DFT results

Within r2SCAN+rVV10, hexagonal RbHgAs (space group P6$_{3}$/mmc, hexagonal) is found to have a density of 6.37 g/cm³, an energy above competing phases of -34 meV/atom, a cohesive energy of 1.99 eV/atom and a states at Fermi level of 0.03 per eV per atom.

Within r2SCAN, orthorhombic La$_{3}$SiN (space group Pnma, orthorhombic) is found to have a density of 6.03 g/cm³, an energy above competing phases of 22 meV/atom, a cohesive energy of 5.21 eV/atom and a states at Fermi level of 0.82 per eV per atom.

In experiments on NiS (R3m), the density is 5.3 g/cm³ (millerite) and the cohesive energy is 4.12 eV per atom (millerite). Within r2SCAN, rhombohedral nickel(II) sulfide is found to have a density of 5.40 g/cm³, an energy above competing phases of 36 meV/atom, a cohesive energy of 4.24 eV/atom and a states at Fermi level of 0.33 per eV per atom.

Within r2SCAN, PtCu3 (space group Pm-3m) is found to have a density of 12.75 g/cm³, an energy above competing phases of -21 meV/atom and a states at Fermi level of 0.40 per eV per atom.

hexagonal Ta$_{2}$MnFe$_{3}$ (space group P6$_{3}$/mmc, hexagonal) was studied in r2SCAN, where its density equals 11.97 g/cm³, its energy above competing phases equals 26 meV/atom, its cohesive energy equals 5.60 eV/atom and its states at Fermi level equals 0.76 per eV per atom.

triclinic Hf$_{15}$SiO$_{32}$ (space group P1, triclinic) was studied in r2SCAN, where its density equals 10.01 g/cm³, its energy above competing phases equals 67 meV/atom and its cohesive energy equals 7.67 eV/atom.

In experiments on LiCl (Fm-3m), the cohesive energy is 689.66 kJ/mol (298.15 K, atomisation enthalpy at 298 K). In experiments on LiCl (cubic, Fm-3m), the density is 2.07 g/cm³ (298 K). hexagonal lithium chloride (space group P6$_{3}$mc, hexagonal) was studied in r2SCAN, where its density equals 1.72 g/cm³, its energy above competing phases equals -2016 meV/atom and its cohesive energy equals 3.51 eV/atom.

Within r2SCAN+rVV10, half-Heusler LiMgP (space group F-43m) is found to have a density of 1.94 g/cm³, an energy above competing phases of -91 meV/atom and a cohesive energy of 3.22 eV/atom.

Within r2SCAN, rhombohedral MnGa (space group R$\bar{3}$m, rhombohedral) is found to have a density of 7.10 g/cm³, an energy above competing phases of 67 meV/atom, a cohesive energy of 3.20 eV/atom and a states at Fermi level of 0.54 per eV per atom.

Within r2SCAN+rVV10, tetragonal CrAu$_{4}$ (space group I4/m, tetragonal) is found to have a density of 16.64 g/cm³, an energy above competing phases of -4 meV/atom, a cohesive energy of 3.87 eV/atom and a states at Fermi level of 0.25 per eV per atom.

tetragonal Y$_{2}$Co$_{2}$In (space group P4/mbm, tetragonal) was studied in r2SCAN, where its density equals 6.62 g/cm³, its cohesive energy equals 4.27 eV/atom and its states at Fermi level equals 0.72 per eV per atom.

monoclinic AgAuGa$_{2}$Te$_{2}$Se$_{2}$ (space group C2, monoclinic) was studied in r2SCAN+rVV10, where its density equals 6.58 g/cm³, its energy above competing phases equals 78 meV/atom and its cohesive energy equals 3.26 eV/atom.

In the lab, Cs2S2O6 (hexagonal) shows a density of 3.503 g/cm³ (293 K, X-ray density). hexagonal cesium dithionate (space group P6$_{3}$mc, hexagonal) was studied in r2SCAN+rVV10, where its density equals 3.68 g/cm³, its energy above competing phases equals 20 meV/atom and its cohesive energy equals 4.29 eV/atom.

MgFeGaO4 (space group P4122) was studied in r2SCAN, where its density equals 4.92 g/cm³, its energy above competing phases equals 27 meV/atom and its cohesive energy equals 5.13 eV/atom.

When TaTe2 (C2/m) is measured, the density is 9.4 g/cm³. 1T-tantalum ditelluride (space group P$\bar{3}$m1, trigonal) was studied in r2SCAN+rVV10, where its density equals 8.79 g/cm³, its energy above competing phases equals 39 meV/atom, its cohesive energy equals 4.78 eV/atom and its states at Fermi level equals 0.59 per eV per atom.

Within HSE06, triclinic Ag$_{16}$Ge$_{7}$O$_{21}$(CO$_{3}$) (space group P1, triclinic) (spin polarization neglected) is found to have a density of 6.25 g/cm³.